Formula; Space group; Theory; Result
Rb₂KHg₂Cl₇; I4/mmm; r²SCAN+rVV10; "calculated least direct gap 2.20 eV; calculated band gap with spin-orbit coupling 0.89 eV"
InVF6; Fm-3m; r²SCAN+U; calculated least direct gap 1.91 eV
LaAgOTe; P4/nmm; HSE; "calculated least direct gap 2.40 eV; calculated band gap with spin-orbit coupling 2.14 eV; calculated least direct gap with spin-orbit coupling 2.14 eV"
Na₂ZrTe₂Se; C2/m; r²SCAN+rVV10; "calculated least direct gap 0.90 eV; calculated band gap with spin-orbit coupling 0.75 eV"
Li2SrUF8; I-4; r²SCAN+U; "calculated least direct gap 1.85 eV; calculated band gap with spin-orbit coupling 1.68 eV"
MgGaCrO₄; P4₁22; HSE; calculated least direct gap 5.22 eV
Mn(SO₄)₂·2H₂O; P1̄; HSE; calculated least direct gap 3.06 eV
KH2ICl8; P-1; HSE; "calculated least direct gap 2.79 eV; calculated band gap with spin-orbit coupling 2.49 eV; calculated least direct gap with spin-orbit coupling 2.53 eV"
NbBr2Cl2; Immm; r²SCAN+rVV10; calculated least direct gap 1.27 eV
PbPt(PO₄)₂; C2/m; r²SCAN; "calculated least direct gap 2.20 eV; calculated band gap with spin-orbit coupling 2.00 eV"
Ga₂RuBr₈; C2/m; HSE; "calculated least direct gap 2.83 eV; calculated band gap with spin-orbit coupling 2.75 eV"
Nb₃SCl₇; P3m1; HSE; "calculated least direct gap 1.73 eV; calculated band gap with spin-orbit coupling 1.74 eV"
Zn₂CrSbO₆; P2₁/m; r²SCAN+U; "calculated least direct gap 2.01 eV; calculated band gap with spin-orbit coupling 1.97 eV"
Li₂AlF₆; P4₂/mnm; HSE; calculated least direct gap 0.55 eV
Tl₂Cu₂HfS₄; C2/m; HSE; "calculated least direct gap 1.25 eV; calculated band gap with spin-orbit coupling 1.07 eV; calculated least direct gap with spin-orbit coupling 1.24 eV"
RbPb₂InCl₈; P2/m; r²SCAN+rVV10; "calculated least direct gap 3.20 eV; calculated band gap with spin-orbit coupling 2.77 eV"
Tl₄VSe₄; I4̄2m; HSE; calculated least direct gap 1.11 eV
VS₂; P6₃mc; HSE; calculated least direct gap 0.88 eV
CsNaC2; Pbcm; HSE; "calculated least direct gap 4.59 eV; calculated band gap with spin-orbit coupling 4.55 eV"
Al₂SiTe; I4̄2d; HSE; "calculated least direct gap 1.58 eV; calculated band gap with spin-orbit coupling 1.45 eV; calculated least direct gap with spin-orbit coupling 1.45 eV"
half-Heusler HfNiPb; -; HSE; "calculated least direct gap 1.52 eV; calculated least direct gap with spin-orbit coupling 1.01 eV"
BiMnO(PO₄); P2₁/c; HSE; "calculated least direct gap 4.14 eV; calculated band gap with spin-orbit coupling 3.61 eV"
CH₂ClI; Pna2₁; HSE; "calculated least direct gap 4.70 eV; calculated band gap with spin-orbit coupling 4.41 eV; calculated least direct gap with spin-orbit coupling 4.50 eV"
Li₃Tc₂O₆; C2/m; HSE; calculated least direct gap 0.65 eV